Computed values

compound; symmetry; case; experiment; functional; result
γ-Si3N4; Fd-3m; +2.4% uniaxial strain along [001]; -; MS0; "strain energy 6.657 meV per atom; σ_uniaxial (tensile > 0) 10.69 GPa"
CsRbMgSe2; I-4m2; -; -; HSE; cell volume per atom 38.4 A^3/atom
CrIr3; Pm-3m; +1.5% biaxial (110) strain at constant perpendicular cell length; -; v2-sregTM; calculated VBM–CBM gap 0.00 eV
Cd3Hg3Se2TeS3; Cm; -; -; GGA-PBEsol; B0 53 GPa
RuCu5; R32; -; -; r²SCAN; electrical resistivity at 300 K 22.0 μΩ-cm
CuZnBi; F-43m; -; -; GGA-PBEsol; "DOS within ~0.2 eV of EF 0.330 states/eV per atom; average electron speed at the Fermi level 10.46 10⁵ m/s"
Sr2Sc3InO8; Cm; +0.75% (100) biaxial strain; -; HSE; cell volume per atom 12.9 A^3/atom
rock-salt PbSe; -; sheared by +1.8% between the [001] and [110] axes; unstrained PbSe (halite, Fm-3m): band gap 0.27 eV; optB88-vdW; calculated VBM–CBM gap 0.33 eV